Computed values

According to r²SCAN, Cu_Si substitutional defect at a 90° Shockley partial with C core in SiC in F-43m (Burgers vector 1/6⟨112⟩, line along ⟨110⟩, glide plane (111), core structure: glide set, with the double-period reconstruction, one defect per 12.3 Å of line) (remark: this method missed its lab check in Si) has an E_b to the dislocation (E_b > 0 attractive), E_F − E_VBM = 0.52 eV of 1.62 eV and an E_b to the dislocation (E_b > 0 attractive), E_F − E_VBM = 1.72 eV of 1.73 eV.